Calculated properties

CuPd(110) on ZrSiO4(100) (zircon structure) by r²SCAN+rVV10 with HSE06 band edges => electron barrier 2.28 eV
bilayer with MoTe<sub>2</sub> on top of MoTeS by r²SCAN+rVV10 with HSE06 band edges => electron barrier from the lower sheet into the upper 0.881 eV
hexagonal ZnO (11-20) covered by monoclinic BiO<sub>2</sub> (100) by r²SCAN+rVV10 => work of separation 1.00 J/m², shortest distance across 2.06 Å, interface dipole -1.52 eV
cubic AlP (110) covered by tetragonal CoPt (100) by r²SCAN+rVV10 (remark: this method failed a lab check: work of separation) => work of separation 2.83 J/m²
tetragonal WO<sub>3</sub> (001) covered by rhombohedral Bi<sub>2</sub>Te<sub>3</sub> (0001) by r²SCAN+rVV10 => work of separation 0.227 J/m², shortest distance across 3.06 Å, interface dipole -1.38 eV
Fdd2 Ba3P4(110) on Pmc21 InGaN2(010) [wurtzite (10-10)] by r²SCAN+rVV10 => work of separation 1.48 J/m², shortest distance across 1.80 Å, interface dipole -0.731 eV
orthorhombic MgTe<sub>2</sub>O<sub>5</sub> (110) covered by rhombohedral CuInO<sub>2</sub> (01-12) by r²SCAN+rVV10 => work of separation 1.04 J/m², shortest distance across 2.09 Å, interface dipole -0.0786 eV
tetragonal SnO<sub>2</sub> (101) covered by rhombohedral ZnSnF<sub>6</sub> (01-12) by r²SCAN+rVV10 => work of separation 1.49 J/m², shortest distance across 1.98 Å, interface dipole 2.08 eV
orthorhombic BaZnOS (010) covered by cubic RbH (100) by r²SCAN+rVV10 => work of separation 0.349 J/m², shortest distance across 2.65 Å, interface dipole -1.70 eV
Lu3Si5 on SiGe(110) by r²SCAN with HSE06 band edges => electron barrier 0.803 eV, hole barrier 0.231 eV
solid solution of silver in aluminum at a temperature of 450 K by DFT (r2SCAN) => free energy of segregation to grain boundaries -0.223 eV, segregation energy at the deepest site -0.273 eV, volume added per dissolved atom 1.89 Å³
tetragonal Y<sub>2</sub>Ge<sub>2</sub>O<sub>7</sub> (001) covered by cubic InSb (100) by r²SCAN+rVV10 => shortest distance across 2.21 Å
magnesium chromium iridium boride (Mg<sub>2</sub>CrIr<sub>5</sub>B<sub>2</sub>) (space group P4/mbm) by DFT (r2SCAN) => energy of formation -0.47 eV per atom
film of cubic LiBr (100) on cubic ZnSe<sub>2</sub> (100) by r²SCAN+rVV10 with HSE06 band edges => valence offset (film less substrate) -1.65 eV, conduction offset (film less substrate) 2.83 eV
β-In0.25Ga1.75O3/β-Al0.75In0.25GaO3 on β-Ga2O3(010) by a dielectric-dependent hybrid with spin–orbit coupling => electron barrier from the first layer into the second 0.732 eV, theoretical first layer's gap 4.85 eV, theoretical second layer's gap 5.54 eV
tetragonal InGaSb<sub>2</sub> (100) [zincblende (110)] covered by tetragonal InGaP<sub>2</sub> (112) [zincblende (110)] by r²SCAN+rVV10 => work of separation 0.735 J/m², shortest distance across 2.55 Å, interface dipole 0.377 eV